Calculated properties

compound	space group	functional	computed band gap with spin-orbit coupling [eV]
Ta₆Mo₂Os	#12	r²SCAN	0.00
Ca₃NiPt₈	#166	r²SCAN	0.00
Ta₂Ga₃	#12	r²SCAN	0.00
Y₉AlSi₃S₂₁	#146	HSE	3.11